At the PBEsol level, monoclinic Ag2Pd in C2/m shows a closest atom–atom distance of 2.775 Å.